DFT results

DFT-r2SCAN run on YPt2Zn4 in No. 139, (211)-oriented surface finished: E_vac − E_F = 4.2 eV
DFT-r2SCAN run on Mn5Ga in No. 65, (131)-oriented surface finished: E_vac − E_F = 4.4 eV
DFT-r2SCAN run on AcIr3Zn2 in No. 191, (11-21)-oriented surface finished: E_vac − E_F = 4.1 eV
DFT-r2SCAN run on La3Ag2Zn2Si4 in No. 71, (110)-oriented surface finished: E_vac − E_F = 3.6 eV
DFT-r2SCAN run on Dy3SnC in No. 221, (110)-oriented surface finished: E_vac − E_F = 2.6 eV
r2SCAN+rVV10 run on AgSn2Se3 in No. 71, (110)-oriented surface finished: E_vac − E_F = 4.5 eV
DFT-r2SCAN run on TaNb4Ge3 in No. 140, (001)-oriented surface finished: E_vac − E_F = 3.8 eV
DFT-PBEsol run on Na5Ca2 in No. 166, (10-14)-oriented surface finished: E_vac − E_F = 2.8 eV
DFT-r2SCAN run on LaCu2Ge2 in I4/mmm, (112) surface finished: E_vac − E_F = 4.0 eV
DFT-r2SCAN run on IrCuB in No. 43, (010)-oriented surface finished: E_vac − E_F = 5.2 eV
DFT-r2SCAN run on PdCd6 in No. 63, (112)-oriented surface finished: E_vac − E_F = 4.0 eV
DFT-r2SCAN run on Ni5Os2 in No. 15, (221)-oriented surface, treated as non-magnetic finished: E_vac − E_F = 5.2 eV
DFT-r2SCAN run on Ca3Mg4In4 in No. 71, (110)-oriented surface finished: E_vac − E_F = 3.2 eV
DFT-r2SCAN run on ScMo2O6 in No. 14, (010)-oriented surface finished: E_vac − E_F = 5.5 eV
DFT-r2SCAN run on MgAlSi in Pnma, (101) surface finished: E_vac − E_F = 3.7 eV
r2SCAN+rVV10 run on PdIn6Sn2 in No. 5, (100)-oriented surface finished: E_vac − E_F = 4.2 eV